Computed values

We ran LAK on r2SCAN geometries on an O atom (bonded to 1 In, 1 Ga and 1 Zn; 3.48 Å from the defect) at an O vacancy holding one H (charge +1; as H on metal; the missing O was bonded to 2 Ga and 2 Zn; nearest metals Ga at 1.8 Å, Ga at 1.9 Å, Zn at 2.6 Å, Zn at 3.3 Å and Zn at 3.6 Å) in amorphous InGaZnO4 of low density (5.24 g/cm³) (remark: such values missed their lab check; a learned potential made the glass) and found that its electric quadrupole coupling constant C_Q of the O-17 nucleus is 4.57 MHz.